Simulation summary

[HSE06 on r2SCAN geometries] InGaZnO₄ (amorphous, quench rate = 3 K/ps), O atom (bonded to 3 In and 1 Ga; 2.38 Å from the defect) at interstitial H (charge +1; as a hydroxyl; nearest metals Zn at 2.4 Å, In at 2.6 Å, In at 2.7 Å, In at 2.8 Å and In at 2.8 Å) (remark: such values missed their lab check; a learned potential made the glass): nuclear quadrupole coupling constant C_Q of ¹⁷O = -3.70 MHz